With hybrid DFT (HSE06), we obtain for Hf_Al–V_N in 2H-AlN (charge -1, spin 1/2, about C1 symmetry, nucleus: Al with 4 N at 1.87 to 1.90 Å, 5.3 Å from the atom with the most spin) a ²⁷Al quadrupolar coupling constant of -2.43 MHz, an electric field gradient asymmetry parameter of 0.84, a Voronoi atomic spin population ρ of 0.010 electrons, a PAW-sphere s spin population of the atom of 0.003 electrons, a p-projected spin magnetization within the atom's PAW sphere of 0.004 electrons and an integrated d spin density inside the atomic PAW sphere of 0.001 electrons.